{"formula": "Y8ON", "sg": "C2", "case": "1/1 superlattice", "xc": "DFT (PBEsol)", "volume per atom [Å³ per atom]": 27.7}
{"formula": "Hf3SnN", "sg": "Cmcm", "xc": "DFT (PBEsol)", "ΔHf [eV per atom]": -1.07}
{"formula": "Cu2ScAlO4", "sg": "R-3m", "case": "1/1 superlattice", "xc": "DFT (r2SCAN)", "median energy of optical transitions [eV]": 5.785}
{"formula": "BaLaLuO2", "sg": "P4/mmm", "case": "1/1 superlattice", "xc": "DFT (PBEsol)", "ΔHf [eV per atom]": -2.28}